Simulation summary

DFT (PBEsol) gives FeMn2S4 in C2/m a lowest ω_opt(Γ) (< 0 if imaginary) of 70.10 cm-1.
DFT (PBEsol) gives monoclinic ZrO2 in P21/c (+4.5% shear strain between [100] and [010]) a calculated Eg of 3.57 eV. In the lab, unstrained ZrO2 (monoclinic, P21/c) shows a band gap of 5.83 eV (direct).
rev-vdW-DF2 gives SnSTe in R-3m an E_f of -0.23 eV atom⁻¹.
DFT (PBEsol) gives niobium subnitride in I4₁/amd an E_f of -1.00 eV atom⁻¹. Experiment gives Nb2N (hexagonal, P63/mmc) a formation enthalpy of -255.8 kJ/mol.
DFT (r2SCAN) predicts that RuMo₃Nb₄ in Pmmm (+2% biaxial strain in the (001) plane, other dimensions held) has a calculated Eg of 0.00 eV.
MACE-MPA-0 (machine-learned potential) predicts that Sr2AuHg3 in Imm2 (remark: without LO-TO splitting) has a highest phonon wavenumber at q = 0 (without LO–TO splitting) of 116 cm-1.
hybrid DFT (HSE06) gives ordered SrSi₀.₂₅Ge₀.₇₅ in Cm a density of states within about 0.2 eV of the Fermi energy of 0.255 states/eV per atom.
BEEF-vdW predicts that ordered In₀.₅Ga₀.₅As₀.₅Sb₀.₅ in P4/mmm (at 1.5 GPa) has a density of states within about 0.2 eV of the Fermi energy of 0.600 states/eV per atom and a Fermi velocity averaged over the Fermi surface of 7.770 10⁵ m/s.